DFT results

Within r2SCAN molecular dynamics, the recoil ejection of F from the surface of initially bare MgO(100), then modified (O replaced by 2 F: 5.7 per nm²) (kick along the outward normal to the F atom, which has 3 F-Mg bonds to the surface and is outermost, 1.41 nm² cell at 0 K, one trajectory after a recoil of 10.26 eV) (remark: the fragment may still share charge with the slab where its flight was stopped) is found to have an upward displacement of the F atom at 42.89 fs of 3.53 Å and an upward displacement of the F atom at 51.71 fs of 4.03 Å.